{"formula": "Rb2Sn2O3", "sg": "R-3m", "xc": "DD-r2SCANH with spin-orbit coupling", "difference between the lowest direct and fundamental band gaps (E_dir − Eg) in DD-r2SCANH [eV]": 0.00}
{"formula": "Ra2SnCl6", "sg": "P31m", "xc": "DD-r2SCANH with spin-orbit coupling", "difference between the lowest direct and fundamental band gaps (E_dir − Eg) in DD-r2SCANH [eV]": 0.60}
{"formula": "lutetium(III) bromide", "sg": "R-3", "xc": "DD-r2SCANH with spin-orbit coupling", "difference between the lowest direct and fundamental band gaps (E_dir − Eg) in DD-r2SCANH [eV]": 0.40}
{"formula": "Cs2SrBr2Cl2", "sg": "I212121", "xc": "DD-r2SCANH with spin-orbit coupling", "difference between the lowest direct and fundamental band gaps (E_dir − Eg) in DD-r2SCANH [eV]": 0.06}
{"formula": "CdAl2SeS3", "sg": "Pc", "xc": "DD-r2SCANH with spin-orbit coupling", "difference between the lowest direct and fundamental band gaps (E_dir − Eg) in DD-r2SCANH [eV]": 0.03}
{"formula": "(H3O)AlF4", "sg": "C2/m", "xc": "DD-r2SCANH", "difference between the lowest direct and fundamental band gaps (E_dir − Eg) in DD-r2SCANH [eV]": 0.02}
{"formula": "bismuth selenobromide", "sg": "Pnma", "xc": "DD-r2SCANH with spin-orbit coupling", "difference between the lowest direct and fundamental band gaps (E_dir − Eg) in DD-r2SCANH [eV]": 0.08}
{"formula": "Ta3SI7", "sg": "P63mc", "xc": "DD-r2SCANH with spin-orbit coupling", "difference between the lowest direct and fundamental band gaps (E_dir − Eg) in DD-r2SCANH [eV]": 0.00}
{"formula": "Mg4TiSi3O12", "sg": "P1", "xc": "DD-r2SCANH", "difference between the lowest direct and fundamental band gaps (E_dir − Eg) in DD-r2SCANH [eV]": 0.06}
{"formula": "Cu3PSeS3", "sg": "P21", "xc": "DD-r2SCANH with spin-orbit coupling", "difference between the lowest direct and fundamental band gaps (E_dir − Eg) in DD-r2SCANH [eV]": 0.10}
{"formula": "BaSrCaP2", "sg": "P3m1", "xc": "DD-r2SCANH with spin-orbit coupling", "difference between the lowest direct and fundamental band gaps (E_dir − Eg) in DD-r2SCANH [eV]": 0.00}
{"formula": "RbLiBeF4", "sg": "P63", "xc": "DD-r2SCANH with spin-orbit coupling", "difference between the lowest direct and fundamental band gaps (E_dir − Eg) in DD-r2SCANH [eV]": 0.04}
{"formula": "NaLiS", "sg": "P4/nmm", "xc": "DD-r2SCANH", "difference between the lowest direct and fundamental band gaps (E_dir − Eg) in DD-r2SCANH [eV]": 0.00}
{"formula": "α-lithium aluminum oxide", "xc": "DD-r2SCANH", "difference between the lowest direct and fundamental band gaps (E_dir − Eg) in DD-r2SCANH [eV]": 0.09}
{"formula": "Zn2PN3", "sg": "Cmc21", "xc": "DD-r2SCANH with spin-orbit coupling", "difference between the lowest direct and fundamental band gaps (E_dir − Eg) in DD-r2SCANH [eV]": 0.80}
{"formula": "Ba2PdUO6", "sg": "I4/m", "xc": "DD-r2SCANH with spin-orbit coupling", "difference between the lowest direct and fundamental band gaps (E_dir − Eg) in DD-r2SCANH [eV]": 0.03}
{"formula": "Li2Cl3", "sg": "C2/m", "xc": "DD-r2SCANH", "difference between the lowest direct and fundamental band gaps (E_dir − Eg) in DD-r2SCANH [eV]": 0.19}
{"formula": "Be5(BF4)2F8", "sg": "C2", "xc": "DD-r2SCANH", "difference between the lowest direct and fundamental band gaps (E_dir − Eg) in DD-r2SCANH [eV]": 0.02}
{"formula": "magnesium orthosilicate", "sg": "Fddd", "xc": "DD-r2SCANH", "difference between the lowest direct and fundamental band gaps (E_dir − Eg) in DD-r2SCANH [eV]": 0.19}
{"formula": "RhOF", "sg": "P42/m", "xc": "DD-r2SCANH with spin-orbit coupling", "difference between the lowest direct and fundamental band gaps (E_dir − Eg) in DD-r2SCANH [eV]": 0.10}
{"formula": "BeSiO3", "sg": "C2221", "xc": "DD-r2SCANH", "difference between the lowest direct and fundamental band gaps (E_dir − Eg) in DD-r2SCANH [eV]": 0.25}
{"formula": "CaAlSiH", "sg": "P3m1", "xc": "DD-r2SCANH", "difference between the lowest direct and fundamental band gaps (E_dir − Eg) in DD-r2SCANH [eV]": 0.81}
{"formula": "Na2Mg(CO3)2", "sg": "R-3", "xc": "DD-r2SCANH", "difference between the lowest direct and fundamental band gaps (E_dir − Eg) in DD-r2SCANH [eV]": 0.10}
{"formula": "sodium thiophosphate", "sg": "I-43m", "xc": "DD-r2SCANH", "difference between the lowest direct and fundamental band gaps (E_dir − Eg) in DD-r2SCANH [eV]": 0.00}
{"formula": "scheelite-type lutetium orthophosphate", "xc": "DD-r2SCANH with spin-orbit coupling", "difference between the lowest direct and fundamental band gaps (E_dir − Eg) in DD-r2SCANH [eV]": 0.06}
{"formula": "barium cerate", "sg": "Pm-3m", "xc": "DD-r2SCANH with spin-orbit coupling", "difference between the lowest direct and fundamental band gaps (E_dir − Eg) in DD-r2SCANH [eV]": 0.24}
{"formula": "Ca2YNbO6", "sg": "R3", "xc": "DD-r2SCANH with spin-orbit coupling", "difference between the lowest direct and fundamental band gaps (E_dir − Eg) in DD-r2SCANH [eV]": 0.07}
{"formula": "PbSnO2", "sg": "P4/nmm", "xc": "DD-r2SCANH with spin-orbit coupling", "difference between the lowest direct and fundamental band gaps (E_dir − Eg) in DD-r2SCANH [eV]": 1.19}
{"formula": "triclinic bismuth niobate", "xc": "DD-r2SCANH with spin-orbit coupling", "difference between the lowest direct and fundamental band gaps (E_dir − Eg) in DD-r2SCANH [eV]": 0.01}
{"formula": "Na2H2S3O10F2", "sg": "P21212", "xc": "DD-r2SCANH", "difference between the lowest direct and fundamental band gaps (E_dir − Eg) in DD-r2SCANH [eV]": 0.25}
{"formula": "RbCuZrS3", "sg": "Cmcm", "xc": "DD-r2SCANH with spin-orbit coupling", "difference between the lowest direct and fundamental band gaps (E_dir − Eg) in DD-r2SCANH [eV]": 0.00}
{"formula": "Li2HgGeSe4", "sg": "Pc", "xc": "DD-r2SCANH with spin-orbit coupling", "difference between the lowest direct and fundamental band gaps (E_dir − Eg) in DD-r2SCANH [eV]": 0.00}